DFT results

O vacancy in the interfacial region between an amorphous Al$_{2}$O$_{3}$ film and the ZnO(11$\bar{2}$0) substrate, z = 0.5 Å into ZnO, with z = 0 at interface 1 / r²SCAN (remark: one site in one model; the same calculation in HSE06 missed its lab check) / transition level above valence band of ZnO (+2/0) 1.15 eV